| compound | space group | case | method | remark | net spin moment [μ_B/atom] |
|---|---|---|---|---|---|
| NiO$_2$Zn | R$\bar{3}$m, rhombohedral | - | rev-vdW-DF2 | - | 0.41 |
| F$_4$MnNi | Cmmm, orthorhombic | - | PW91+U | - | 0.50 |
| Co$_2$Hg$_9$K | P6/mmm, hexagonal | +2% uniaxial strain along [1-100] | PBE | - | 0.20 |
| BiCoO2S | Pmm2 | - | rev-vdW-DF2 | not the ground state | 0.47 |